Computed values

Sc3GaAl3Ge2 in P-62m, no. 189
functional: TASK
density of states N(E) averaged over approximately E_F ± 0.2 eV: 0.369 states/eV per atom

Ta2WMo2 in I4mm
functional: DFT-r2SCAN
ΔE_f: -0.18 eV per atom